With B2GP-PLYP-D3(BJ)//ωB97X-D3(BJ), we obtain for the gas-phase dissociative electron attachment e⁻ + WOCl4(SMe2) → WCl4(SMe2) + O⁻ (remark: not checked against measurements) a thermochemical threshold at 0 K of 4.65 eV. Calculations on the gas-phase dissociative ionization e⁻ + SiF3(NHtBu) → SiF3 + NHtBu⁺ (rearranged) + 2 e⁻ with B2GP-PLYP-D3(BJ)//ωB97X-D3(BJ) (remark: not checked against measurements) yield a thermochemical threshold at 0 K of 9.77 eV. With RPBE//r2SCAN+rVV10, we obtain for the removal of one surface atom as Ru(g) on H adsorbed on clean Ru(0001), coverage 7.9 nm⁻² (simulation cell with a 0.76 nm² cross-section parallel to the surface) (remark: not checked against measurements; an upper bound) an E$_{rem}$, lowest value among the sites found, any ligands sourced from the surface of 7.40 eV. With transition-state theory on HSE06-D3(BJ)//r2SCAN+rVV10, we obtain for the reaction O-H* + HfCp(NMe2)3 → O-Hf(C5H5)(NMe2)2* + HNMe2 (HfCp(NMe2)3 = (cyclopentadienyl)tris(dimethylamido)hafnium) at a full inhibitor layer of butyltrihydroxysilane (bound by Si(nBu)(OH)3 + H* → SiC4H11O2* + H2O; 2.8 per nm²) on a-SiO$_2$ with a surface OH coverage of 4.1 per nm² (at a gas pressure of 10 Pa, in a 1.45 nm² simulation cell) (remark: not checked against measurements; an unconfirmed saddle; one patch of a glass that a learned potential made; the separated products may be too high; the slab has a lower form; with estimated vibrations) a log10(net TOF / s⁻¹) at 150 °C, without competing reactions of -11.1, a log10(net TOF / s⁻¹) at 250 °C, without competing reactions of -9.9 and a log10(net TOF / s⁻¹) at 350 °C, without competing reactions of -9.1. With rev-vdW-DF2, we obtain for Ti(CH3)Cl adsorbed on Si-terminated C49-TiSi2(021) (axes a < c < b) a nearest surface Si distance from adsorbate Ti of 2.52 Å, a d$_{min}$(Ti_ads-Ti_surf) of 2.82 Å, a nearest surface Si distance from adsorbate C of 1.97 Å, a r(Ti–C) within the adsorbate of 2.46 Å, a maximum C-H bond length within the adsorbate of 1.11 Å and a r(Ti–Cl) within the adsorbate of 2.25 Å. Calculations on wurtzite GaN with Hf on 18.8% of the cation sites and compensating vacancies on 6.25% of the cation sites (stress-free, one quasi-random Ga36Hf9N48 cell) with GGA-PBEsol (remark: not checked against measurements) yield an a lattice parameter of 3.266 Å and a unit-cell parameter c of 5.161 Å. Calculations on the etch step ClF3(g) → ClF2 (near the surface, with no covalent bond to it) + F (on 1 C), where the ClF2 is held as an anion (ClF3 breaking its Cl-F bond) on free sheet of graphene (1.30 nm² cell) with r2SCAN+rVV10 (remark: not checked against measurements) yield an activation barrier relative to the initial state of 0.31 eV, a ΔE$_{TS}$ (relative to the separated reactants) of -0.11 eV and a backward reaction barrier of 0.50 eV. Calculations on V$_\text{Si}$ in zircon-type hafnium silicate (charge -1, spin 1/2, about C1 symmetry, nucleus: O with 1 Si at 1.63 Å and 2 Hf at 2.14 to 2.22 Å, 2.65 Å from the atom with the most spin) with HSE06 hybrid DFT yield an a$_{iso}$(¹⁷O) of -6.96 MHz, a ¹⁷O dipolar hyperfine coupling T (A∥ = a$_{iso}$ + 2T) of -3.28 MHz, a local spin population from Voronoi analysis of 0.017 electrons, a site-projected net spin of s character (PAW sphere) of 0.001 electrons and a p-orbital spin population in the atom's PAW sphere of 0.014 electrons. Calculations on an adatom of S on free-standing monolayer 2H-WS2 with rev-vdW-DF2 (remark: not checked against measurements) yield a binding energy of the free neutral atom to the sheet (positive if bound) of 1.96 eV. Calculations on the model's 8 W atoms bonded to ten W and one O in the electrode in a stack of W(110)/monoclinic HfO$_2$(010)/W(110) with an excess of 5.6 O atoms nm⁻² with PBEsol on r2SCAN geometries (remark: atoms' shifts narrowly missed their lab check; one small model of the interface) yield an average initial-state W 4f core-electron binding energy shift (ΔCEBE) from the mean line in the electrode interior of 0.14 eV, a lowest W 4f binding energy shift in the initial-state approximation, relative to the average binding energy in the electrode interior of -0.01 eV and a highest W 4f binding energy shift without final-state screening, with zero at the mean line in the electrode interior of 0.36 eV. With ωB97M-V//ωB97X-D3(BJ), we obtain for the gas-phase dissociative ionization e⁻ + Mo(CO) → Mo⁺ + CO + 2 e⁻ (remark: not checked against measurements) a thermochemical threshold at 0 K of 7.19 eV. Calculations on the Σ11 (77-1)/(-5-57)[1-10] asymmetric tilt grain boundary in fcc Al with PBEsol + Landauer transport (remark: the same calculation in r2SCAN missed its lab check) yield an area-specific resistance of 0.350 fΩ m², a mean reflection coefficient for electrons arriving from the (77$\bar{1}$) grain of 33.4 %, a mean reflection coefficient for electrons arriving from the ($\bar{5}$$\bar{5}$7) grain of 34.4 % and a Landauer conductance per unit area of 0.9676 ×10¹⁵ S/m². With HSE06-D3(BJ)//r2SCAN+rVV10, we obtain for the etch step (*Si)Ge(OH)3 + H2O(g) → *SiH + Ge(OH)4(g) (H2O breaking the last Ge-Si back bond; once the site has reacted with 2 H2O) on Si0.5Ge0.5(100)-(2×1), with one H on each dimer atom (at the Ge that starts bonded to O at 1.78, O at 1.79, O at 1.80 and Si at 2.39 Å, whose 2.39 Å bond breaks, 1.22 nm² cell) (remark: not checked against measurements; may include the relief of strain in an etched pit; one random arrangement of the alloy) an energy of the separated products relative to the separated reactants of 0.27 eV, a reaction energy from separated reactants to adsorbed products of -0.23 eV and an E$_{des}$ of the gaseous product of 0.50 eV. Calculations on interstitially incorporated Ag in amorphous TiN (largest interstitial voids as initial sites, relaxed, arithmetic mean over sites) with r2SCAN meta-GGA (remark: a learned potential made the glass) yield a net atomic charge of Ag at its resting site from Bader analysis of -0.37 e, a V$_B$(Ag), relaxed site of 19.7 Å^3, a μ(Ag) at the equilibrium site of 0.0 μB and a relaxed NN distance around Ag of 2.25 Å. Calculations on the W/TaN/W sandwich with bcc (110) metal and a 3-plane, Ta-terminated B1 TaN(111) interlayer (stack listed bottom to top, 6:5:6 surface unit cells, maximum strain 1.3%, twist between close-packed rows of successive crystals 19° then 19°) with RPBE (remark: the same calculation in r2SCAN missed its lab check; an idealized interface) yield a thermodynamic work of adhesion, upper tungsten on TaN of 4.85 J m-2. Calculations on Cu$_\text{Hf}$ in monoclinic hafnium oxide with r2SCAN meta-GGA (remark: the spin is unsure) yield a Cu local moment for q = -2 (PAW sphere) of 0.65 μB.